First-principles data

Crystal  Symmetry  System  Theory  Remark  Result
Cu2SrO3  Cmmm  Co_Cu, 12.5% Co  DFT (r2SCAN)  doubtful: the cells may be in different spin or electronic states, so their differences needn't come from the stated change  density of states within about 0.4 eV of the Fermi level 0.178 states/eV per atom; spin polarisation near the Fermi level 12.12 %; net spin moment of the cell 3.129 μB; largest spin moment on one atom 1.916 μB
NiCoCaGe2  I-4m2  Ir_Co, 1 in 5  HISS  -  density of states within about 0.4 eV of the Fermi level 0.288 states/eV per atom; spin polarisation near the Fermi level 17.10 %; net spin moment of the cell 7.345 μB; largest spin moment on one atom 1.759 μB
platinum sesquisulfide (Pt2S3)  R-3m  neutral Vac_S (site 2 of 3), 30-atom cell  MS1  -  density of states within about 0.4 eV of the Fermi level 0.281 states/eV per atom
AlPd6Ba2B  C2/m  -  hybrid DFT (HSE06)  -  density of states within about 0.4 eV of the Fermi level 0.315 states/eV per atom
AlIr5  Cmmm  Fe_Ir (site 1 of 3), 1 in 30  optB88-vdW  -  density of states within about 0.4 eV of the Fermi level 0.914 states/eV per atom; spin polarisation near the Fermi level -1.17 %; net spin moment of the cell 2.476 μB; largest spin moment on one atom 2.533 μB
Sn2CuNiPd4  Pmmm  Pt_Pd (site 1 of 3), 12.5% Pt  DFT-PBEsol  -  density of states within about 0.4 eV of the Fermi level 0.381 states/eV per atom
Au2GeSb  R-3m  neutral Ge_Sb, 28-atom cell  hybrid DFT (HSE06)  -  density of states within about 0.4 eV of the Fermi level 0.396 states/eV per atom
Co2LuGe2  I4/mmm  Ta_Lu, 1 in 5  DFT-PBEsol  -  density of states within about 0.4 eV of the Fermi level 0.655 states/eV per atom
HgIn19Ti8  Cmmm  -  DFT-PBEsol  doubtful: the average over energy may be far from the value at the Fermi level itself, and can even change the other way  density of states within about 0.4 eV of the Fermi level 0.699 states/eV per atom
In3S4  Fd-3m  -  hybrid DFT (HSE06)  -  density of states within about 0.4 eV of the Fermi level 0.296 states/eV per atom
Ti2IrPtCu2Al2  P-4m2  -  DFT-PBEsol  -  density of states within about 0.4 eV of the Fermi level 0.534 states/eV per atom
TiTa2HfO8  Cm  N_O (site 4 of 8), 1 in 24  hybrid DFT (HSE06)  -  density of states within about 0.4 eV of the Fermi level 0.068 states/eV per atom